transition-state theory on HSE06-D3(BJ)//r2SCAN+rVV10 gives the reaction [C6H5O]* + Ru(EtCp)2 → EtCp* + [C6H5O]Ru(EtCp) (Ru(EtCp)2 = bis(ethylcyclopentadienyl)ruthenium) at a full inhibitor layer of phenol (bound by phenol + OH* → C6H5O* + H2O; 4.1 per nm²) on amorphous SiO2 with 4.1 OH per nm² (1.45 nm² cell, gas at 10 Pa) (remark: not checked against measurements; from a constrained structure, not a true saddle; one patch of a glass that a learned potential made; the slab has a lower form; with estimated vibrations) an Arrhenius activation energy of the surface reaction starting from the adsorbed state at 250 °C of 6.09 eV, a log10 of the forward rate constant from the adsorbed state (s⁻¹) at 250 °C of -47.6 and a log10 of the reaction probability per surface collision at 250 °C of -57.9.

transition-state theory on r2SCAN+rVV10 predicts that the reaction [C8H17O3P]H* + RuO4 → [C8H17O3P]RuO3(OH)* at a full inhibitor layer of octylphosphonic acid (bound by OctPO3H2 → PC8H18O3* + ½ H2; 5.4 per nm²), less one molecule per cell, on bare Cu(111) (1.48 nm² cell, gas at 10 Pa) (remark: not checked against measurements; from a constrained structure, not a true saddle; the rate leaves out the wait in a deeper state, so may be far too fast; the reference layer relaxed to a lower form; the top may be a constrained point on the way into the layer; with estimated vibrations) has an Arrhenius activation energy of the surface reaction starting from the adsorbed state at 250 °C of 0.36 eV, a log10 of the frequency factor for reaction of the adsorbed molecule in s⁻¹ at 250 °C of 12.1, a log10 of the forward rate constant from the adsorbed state (s⁻¹) at 250 °C of 8.6, a log10(k_rev/s⁻¹) at 250 °C of -12.3 and a log10 of the reaction probability per surface collision at 250 °C of -2.0.

transition-state theory on optB88-vdW//r2SCAN+rVV10 gives the reaction O-H* + HfCl4 → O-HfCl3* + HCl at a full inhibitor layer of trichloro(propyl)silane (bound by Si(nPr)Cl3 + H* → SiC3H7Cl2* + HCl; 2.5 per nm²), less one molecule per cell, on OH-terminated amorphous HfO₂ (6.7 OH nm⁻²) (1.19 nm² cell, gas at 10 Pa) (remark: not checked against measurements; one patch of a glass that a learned potential made; with estimated vibrations) an Arrhenius activation energy of the surface reaction starting from the adsorbed state at 250 °C of 0.87 eV, a log10 of the forward rate constant from the adsorbed state (s⁻¹) at 250 °C of 4.7, a log10(k_rev/s⁻¹) at 250 °C of 8.2, an Ea for desorption of the gaseous product (Arrhenius, 250 °C) of 0.24 eV, a log10 of the rate coefficient for desorption of the gaseous product in s⁻¹ at 250 °C of 11.9 and a log10 of the reaction probability per surface collision at 250 °C of 0.0.

transition-state theory on optB88-vdW//r2SCAN+rVV10 gives the reaction Ru(tmm)(CO)3 → Ru(tmm)(CO)2* + CO* (Ru(tmm)(CO)3 = tricarbonyl(trimethylenemethane)ruthenium) at a full inhibitor layer of butylsilane (bound by SiH3(nBu) → SiC4H10* + H2; 6.3 per nm²) on clean ruthenium (0001) surface (1.57 nm² cell, gas at 10 Pa) (remark: not checked against measurements; from a constrained structure, not a true saddle; other bonds change too; the inhibitors move aside, over an unknown barrier; the reference layer relaxed to a lower form; with estimated vibrations) an Arrhenius activation energy of the surface reaction starting from the adsorbed state at 250 °C of 7.63 eV, a log10 of the forward rate constant from the adsorbed state (s⁻¹) at 250 °C of -61.1 and a log10 of the reaction probability per surface collision at 250 °C of -75.0.

transition-state theory on r2SCAN+rVV10 gives the reaction Mo(C6H6)2 → C12H11Mo* + H* (by C-H scission) at a full inhibitor layer of butanethiol (bound by BuSH → C4H9S* + ½ H2; 6.1 per nm²) on clean tungsten (110) surface (1.48 nm² cell, gas at 10 Pa) (remark: not checked against measurements; from a constrained structure, not a true saddle; the inhibitors move aside, over an unknown barrier; with estimated vibrations) an Arrhenius activation energy of the surface reaction starting from the adsorbed state at 250 °C of 6.26 eV, a log10 of the frequency factor for reaction of the adsorbed molecule in s⁻¹ at 250 °C of 11.9 and a log10 of the forward rate constant from the adsorbed state (s⁻¹) at 250 °C of -48.3.

transition-state theory on rev-vdW-DF2//r2SCAN+rVV10 predicts that the reaction Mo(PhEt)(PhEt·H)* + H2 → MoH(PhEt)(PhEt·H)* + H* (with that H on an atom that held the fragment) on β-Si3N4(0001) with 6.0 OH and 6.0 NH per nm², carrying the product of O-H* + Mo(PhEt)2 → O-Mo(PhEt)(PhEt·H)* (1.50 nm² cell, gas at 10 Pa) (remark: not checked against measurements; a lower path may exist; the reference surface relaxed to a lower form; the slab has a lower form; the surface rearranged as it relaxed) has an Arrhenius activation energy of the surface reaction starting from the adsorbed state at 250 °C of 0.89 eV, a log10 of the forward rate constant from the adsorbed state (s⁻¹) at 250 °C of 2.2 and a log₁₀ of the forward reaction rate per surface site (s⁻¹) at 250 °C, back reaction ignored of -5.5.

transition-state theory on rev-vdW-DF2//r2SCAN+rVV10 gives the reaction O-H* + Ru(cymene)(chd) → O-Ru(cymene)(chd·H)* (Ru(cymene)(chd) = (1,3-cyclohexadiene)(p-cymene)ruthenium) on O-terminated TiN(111) with 1 ML O on the sites of the next N layer and H on 1/3 of the O atoms (0.93 nm² cell, gas at 10 Pa) (remark: this method missed its lab check on sticking probabilities; a higher saddle may lie on the way; crowded by its periodic images) an Arrhenius activation energy of the surface reaction starting from the adsorbed state at 250 °C of 1.18 eV, a log10 of the forward rate constant from the adsorbed state (s⁻¹) at 250 °C of 1.7, a log10(k_rev/s⁻¹) at 250 °C of 8.9 and a log₁₀ of the forward reaction rate per surface site (s⁻¹) at 250 °C, back reaction ignored of -2.3.